compound, symmetry, theory, result, lab value
rubidium vanadium nitride RbVN2, "I-42d, tetragonal", r²SCAN, density 4.00 g/cm3; energy above the lowest-energy combination of other phases -207 meV per atom; atomisation energy per atom 4.70 eV atom⁻¹, -
BaMnAgSb2, I-4m2, GGA-PBE, density 6.51 g/cm3; energy above the lowest-energy combination of other phases 80 meV per atom; atomisation energy per atom 3.14 eV atom⁻¹; density of states at the Fermi level 0.27 per eV per atom, -
thallium chromium chloride TlCrCl3, "C2/c, monoclinic", GGA-PBE, density 4.34 g/cm3; energy above the lowest-energy combination of other phases 28 meV per atom; atomisation energy per atom 3.11 eV atom⁻¹, -
Tl2Hf3Se4Br6, "P-3, trigonal", r2SCAN+rVV10, density 6.59 g/cm3; energy above the lowest-energy combination of other phases 7 meV per atom; atomisation energy per atom 4.39 eV atom⁻¹, -
sodium uranium fluoride Na2UF6, "Fddd, orthorhombic", r2SCAN+U, density 4.11 g/cm3; energy above the lowest-energy combination of other phases 99 meV per atom, "Na2UF6 (α, cubic fluorite, Fm-3m): density 5.08 g/cm³ (X-ray diffraction)"
Mn4NBr5, P-1, r2SCAN+U+rVV10, density 4.77 g/cm3; energy above the lowest-energy combination of other phases 88 meV per atom, -
rubidium lead chloride Rb2PbCl6, "Fm-3m, cubic", r²SCAN, density 3.60 g/cm3; energy above the lowest-energy combination of other phases -48 meV per atom; atomisation energy per atom 2.91 eV atom⁻¹, -
LiBSe2, "I-42d, tetragonal", r²SCAN, density 4.10 g/cm3; energy above the lowest-energy combination of other phases 9 meV per atom; atomisation energy per atom 3.87 eV atom⁻¹, -